{"compound": "amorphous InGaZnO₄ cooled from the melt at 270 K/ps", "system": "H atom (neighbours Zn at 1.69 Å (which has 3 O), Ga at 1.71 Å (4 O); nearest O at 2.50 and 2.65 Å) at an O vacancy holding two H (charge +2; as one H on metal and a hydroxyl; the missing O was bonded to 1 In, 1 Ga and 2 Zn; nearest metals Ga at 1.8 Å, Zn at 2.1 Å, In at 2.3 Å, Zn at 2.5 Å and Zn at 3.3 Å)", "method": "HSE06 on r2SCAN geometries", "remark": "such values missed their lab check, which had only other elements; a learned potential made the glass", "quadrupole coupling C_Q of ²H [MHz]": 0.085, "field-gradient asymmetry η": 0.10}